First-principles data

When a disordered solid solution of Sb₂S₁.₈₇₅Se₁.₁₂₅ (space group Pnma, no. 62) is calculated with DFT-HSE06, the gap from the valence-band maximum to the conduction-band edge at zone-boundary k = (0.5, 0, 0) is 1.88 eV and the energy gap E_g from the VBM to the CB valley at k ≈ (0.04, 0.28, 0.01) is 1.96 eV.
We ran DFT-HSE06 on a disordered solid solution of Cu₂ZnGeS₂.₅Se₁.₅ (space group I4̄2m, no. 121) and found that its gap from the valence-band maximum to the conduction-band edge at zone-boundary k = (0.5, 0.5, 0) is 1.52 eV.
We ran DFT-HSE06 on a disordered solid solution of GaAlSb (75.6% Ga) (space group F4̄3m, no. 216) and found that its L-valley energy gap measured from the VBM is 1.21 eV, its energy gap E_g from the VBM to the CB valley at k ≈ (0.39, 0.39, 0.39) is 1.30 eV and its energy gap E_g from the VBM to the CB valley at k ≈ (0.89, 0, 0) is 1.47 eV.
We ran DFT-HSE06 on a disordered solid solution of B₀.₉₆₉Al₀.₀₃₁As (space group F4̄3m, no. 216) and found that its X-point conduction-band edge relative to the top of the valence band is 2.05 eV.